Computed values

According to LAK on r²SCAN geometries, an O atom (bonded to 3 In and 1 Zn; 3.45 Å from the defect) at interstitial H (charge -1; as a hydroxyl; nearest metals Ga at 2.6 Å, In at 2.7 Å, In at 2.7 Å, In at 2.9 Å and Zn at 3.0 Å) in amorphous InGaZnO4 of low density (5.24 g/cm³) (remark: such values missed their lab check; a learned potential made the glass; metals trap two of the electrons, and in HSE06 such forms are almost never as stable as charge +1; includes a lasting rearrangement of the glass) has a ¹⁷O quadrupole coupling constant (C_Q) of -2.89 MHz.